First-principles data

At the DD-r2SCAN level, the Siᵢ–Zn_Si complex in diamond cubic silicon (total spin moment of 1 μB in the +1 charge state and 0 μB in the 0 charge state) (remark: it has rearranged away from the named sites) shows a mass-weighted displacement ΔQ between the charge states (+1/0) of 0.27 amu^½ Å and a largest displacement of an atom between the charge states (+1/0) of 0.01 Å. According to r²SCAN, the Oᵢ–Hᵢ complex in monoclinic hafnium oxide (space group P2₁/c) (M_tot = 1 μ_B at q = +2, M_tot = 0 μ_B at q = +1, metastable state at q = +1) (remark: the pair isn't bound at some charges; one charge is only metastable) has a mass-weighted displacement ΔQ between the charge states (+2/+1) of 6.40 amu^½ Å and a largest displacement of an atom between the charge states (+2/+1) of 0.86 Å. According to HISS, the V_O–N_O complex in bixbyite indium oxide (M_tot = 1 μ_B at q = +2, M_tot = 0 μ_B at q = +1, metastable state at q = +2) (remark: one charge is never the lowest (negative U)) has a mass-weighted displacement ΔQ between the charge states (+2/+1) of 3.84 amu^½ Å and a largest displacement of an atom between the charge states (+2/+1) of 0.36 Å.